1. 4H-silicon carbide, Sn interstitial migration, net charge 0: DFT-HSE06 (remark: r2SCAN's barrier changed by +0.55 eV from the smaller supercell to the larger, so it may not be converged in the cell's size) migration barrier (within the (0 0 1) plane) 2.69 eV
2. InGaAs2 in P-4m2, Br migration by the interstitial mechanism, ordered zinc-blende, charge -1: DFT-r2SCAN migration barrier (within the (0 0 1) plane) 0.98 eV, upper bound on the migration barrier (in all three dimensions) 1.37 eV
3. Sr8PdGa2 in C2/m, Sr migration by the vacancy mechanism, path: the easiest: r2SCAN+rVV10 on a learned potential's paths migration barrier 0.48 eV
4. TiO2, F migration by the interstitial mechanism, rutile, charge +1: RPA+ on r2SCAN's orbitals (remark: At the highest saddle the closed shell isn't the lowest electronic state; this method missed its lab check) migration barrier (along [1 -1 0]) 2.36 eV
5. wurtzite beryllia, migration of the N_{O}–V_{O} pair, singly positive: DFT-HSE06 migration barrier (within the (0 0 1) plane) 2.52 eV, top of the highest hop in which the guest moves 2.02 eV
6. bcc tungsten, He interstitial migration: DFT-r2SCAN migration barrier (in all three dimensions) 0.09 eV
7. Al2O3 in C2/m, Ag migration by the interstitial mechanism, θ-phase, charge +1: DFT-r2SCAN (remark: The lowest form's or the saddle's largest moves, in the smaller cell and then in HSE06, add up to over 0.8 Å, so HSE06's value is less sure) migration barrier (along [0 1 0]) 0.20 eV, upper bound on the migration barrier (within the (2 0 1) plane) 2.77 eV, upper bound on the migration barrier (in all three dimensions) 2.81 eV
8. wurtzite aluminum nitride, W interstitial migration, doubly positive, unpaired electrons: 2: DFT-r2SCAN (remark: this method missed its lab check) migration barrier (within the (0 0 1) plane) 1.86 eV
9. GeO2 in P42/mnm, H migration by the interstitial mechanism, rutile, charge +1: DFT-r2SCAN migration barrier (along [0 0 1]) 0.71 eV, upper bound on the migration barrier (in all three dimensions) 1.63 eV
10. bulk 2H-molybdenum(IV) sulfide, Si interstitial migration, net charge 0: RPA+ on r2SCAN's orbitals (remark: r2SCAN's gap at that k-point is only 0.16 eV in one structure, and the RPA is unsure at small gaps; this method missed its lab check) migration barrier (within the (0 0 1) plane) 0.76 eV
11. ZnO in P63mc, Cu migration by the vacancy mechanism, wurtzite, on Zn's site, paired with a vacancy of Zn, charge -2, unpaired electrons: 1: DFT-HSE06 migration barrier (within the (0 0 1) plane) 1.15 eV, top of the highest hop in which the guest moves 1.09 eV
12. corundum-type Mg₄Ta₂O₉, Mg vacancy migration, ion charge: 2, path: the easiest: r2SCAN on a learned potential's paths migration barrier 1.23 eV